Computed values

LAK on r2SCAN geometries predicts that a Ga atom (bonded to 4 O; 3.73 Å from the defect) at an O vacancy (charge +2; the missing O was bonded to 1 In, 1 Ga and 2 Zn; nearest metals Zn at 2.1 Å, In at 2.2 Å, Zn at 2.3 Å, Ga at 2.6 Å and Ga at 3.6 Å) in a-InGaZnO₄ obtained at a quenching rate of 3 K ps⁻¹ (remark: such values missed their lab check; a learned potential made the glass; includes a lasting rearrangement of the glass) has a ⁷¹Ga quadrupole coupling constant (C_Q) of 19.1 MHz. LAK on r2SCAN geometries predicts that a Ga atom (bonded to 5 O; 3.28 Å from the defect) at an O vacancy (charge +2; the missing O was bonded to 1 In and 2 Ga; nearest metals Ga at 2.6 Å, In at 2.7 Å, Ga at 2.8 Å, Zn at 3.3 Å and Ga at 3.3 Å) in amorphous In-Ga-Zn oxide (In:Ga:Zn = 2:1:2) (remark: such values missed their lab check; a learned potential made the glass) has a ⁷¹Ga quadrupole coupling constant (C_Q) of 14.7 MHz. r2SCAN with semicore states predicts that a Ga atom (bonded to 4 O at 1.89 Å) in amorphous indium gallium zinc oxide with an atomic ratio of In:Ga:Zn = 2:3:1 (quenched structure 1, no defects) (remark: such values missed their lab check; a learned potential made the glass) has a ⁷¹Ga quadrupole coupling constant (C_Q) of -22.7 MHz. r2SCAN gives a Ga atom (bonded to 5 O; 3.61 Å from the defect) at an O vacancy holding one H (charge +1; as H on metal; the missing O was bonded to 3 In; nearest metals In at 2.1 Å, In at 2.1 Å, In at 2.1 Å, Ga at 3.5 Å and In at 3.8 Å) in amorphous indium gallium zinc oxide with an atomic ratio of In:Ga:Zn = 3:1:1 (remark: such values missed their lab check; a learned potential made the glass) a ⁷¹Ga quadrupole coupling constant (C_Q) of -13.9 MHz and a quadrupolar asymmetry parameter ηQ of 0.71. LAK on r2SCAN geometries gives a Ga atom (bonded to 4 O; 3.11 Å from the defect) at an O vacancy (charge 0; the missing O was bonded to 3 In and 1 Ga; nearest metals In at 1.9 Å, In at 2.2 Å, In at 2.5 Å, Ga at 3.1 Å and Ga at 3.5 Å) in amorphous In-Ga oxide (In:Ga = 3:1) (remark: such values missed their lab check; a learned potential made the glass; it may ionize in a larger cell; includes a lasting rearrangement of the glass) a ⁷¹Ga quadrupole coupling constant (C_Q) of 16.2 MHz. HSE06 on r2SCAN geometries gives a Ga atom (bonded to 4 O at 1.81 to 1.88 Å) in amorphous indium gallium zinc oxide with an atomic ratio of In:Ga:Zn = 2:1:1 (quenched structure 6, no defects) (remark: such values missed their lab check; a learned potential made the glass) a ⁷¹Ga quadrupole coupling constant (C_Q) of 12.2 MHz. HSE06 on r2SCAN geometries gives a Ga atom (bonded to 4 O at 1.82 to 1.96 Å) in amorphous In-Ga-Zn oxide (In:Ga:Zn = 2:2:1) (defect-free, quenched sample 5) (remark: such values missed their lab check; a learned potential made the glass) a ⁷¹Ga quadrupole coupling constant (C_Q) of 15.6 MHz. r2SCAN predicts that a Ga atom (bonded to 5 O; 2.72 Å from the defect) at an O vacancy holding two H (charge +2; as one H on metal and a hydroxyl; the missing O was bonded to 1 In and 2 Ga; nearest metals Ga at 1.6 Å, In at 2.1 Å, Ga at 2.7 Å, Ga at 3.0 Å and In at 3.2 Å) in amorphous InGaO_x (In/Ga = 1/1) (remark: such values missed their lab check; a learned potential made the glass) has a ⁷¹Ga quadrupole coupling constant (C_Q) of -7.7 MHz and a quadrupolar asymmetry parameter ηQ of 0.48. r2SCAN gives a Ga atom (neighbours O at 1.84, 1.90, 1.91 and 2.00 Å; nearest metal Ga at 2.88 Å; 2.26 Å from the defect) at an O vacancy (charge +2; the missing O was bonded to 3 Ga; nearest metals Ga at 2.3 Å, Ga at 2.4 Å, Ga at 2.7 Å, Ga at 3.0 Å and Ga at 3.3 Å) in amorphous form of Ga₂O₃ (remark: such values missed their lab check; a learned potential made the glass) a ⁷¹Ga quadrupole coupling constant (C_Q) of 52.0 MHz and a quadrupolar asymmetry parameter ηQ of 0.37. LAK on r2SCAN geometries predicts that a Ga atom (bonded to 4 O; 3.84 Å from the defect) at an O vacancy holding one H (charge -1; as H on metal; the missing O was bonded to 1 In and 2 Ga; nearest metals In at 1.6 Å, Ga at 1.7 Å, Ga at 2.0 Å, Zn at 3.4 Å and In at 3.8 Å) in amorphous indium gallium zinc oxide with an atomic ratio of In:Ga:Zn = 1:2:1 (remark: such values missed their lab check; a learned potential made the glass; metals trap two of the electrons, and in HSE06 such forms are almost never as stable as charge +1) has a ⁷¹Ga quadrupole coupling constant (C_Q) of 19.1 MHz. LAK on r2SCAN geometries gives a Ga atom (bonded to 4 O; 3.61 Å from the defect) at an O vacancy holding one H (charge -1; as H on metal; the missing O was bonded to 2 Ga and 2 Zn; nearest metals Ga at 1.4 Å, Ga at 1.7 Å, Ga at 2.1 Å, Ga at 3.0 Å and Ga at 3.6 Å) in amorphous GaZnO_x (Ga/Zn = 5/1) (remark: such values missed their lab check; a learned potential made the glass; metals trap two of the electrons, and in HSE06 such forms are almost never as stable as charge +1; the sign means little, as η is near 1) a ⁷¹Ga quadrupole coupling constant (C_Q) of 7.2 MHz. LAK on r2SCAN geometries gives a Ga atom (neighbours O at 1.88, 1.88 and 1.90 Å; H at 1.53 Å; nearest metal Ga at 2.93 Å; 1.53 Å from the defect) at interstitial H (charge -1; as H on metal; nearest metals Ga at 1.5 Å, Ga at 2.8 Å, Ga at 3.1 Å, Ga at 3.3 Å and In at 3.4 Å) in amorphous InGaO_x (In/Ga = 1/5) (remark: such values missed their lab check; a learned potential made the glass; usually not the lowest form at this charge) a ⁷¹Ga quadrupole coupling constant (C_Q) of -27.2 MHz and a quadrupolar asymmetry parameter ηQ of 0.64.